First-principles data

Formula	Case	Theory	Remark	Transition level (0/2-) below Ec [eV]	Acceptor level (0/-) below Ec [eV]	Double acceptor level (-/2-) below Ec [eV]
O2 interstitial in amorphous InGaZnO4 with a low mass density of 5.24 g cm⁻³	next to a void, where at charge 0 it settles as molecular O2 in the triplet state, both O atoms lacking bonds to metal cations	HISS	a learned potential made the glass; not checked against measurements, and a related check on crystals missed; one site in one model	0.47	0.47	0.48